Computed values

Crystal	Space group	Case	Theory	Theoretical band gap [eV]
hexagonal perovskite BaNiO3	-	+1.5% (10-10) biaxial strain, out-of-plane dimension fixed	HSE12s	3.5
In2GaAsP2	Imm2, orthorhombic	-	r2SCAN+D3(BJ)	1.0
CaAlGa3O7	P1	-	DFT-HSE06	4.7
InGa2AlSb4	Amm2	-	DFT-HSE06	0.7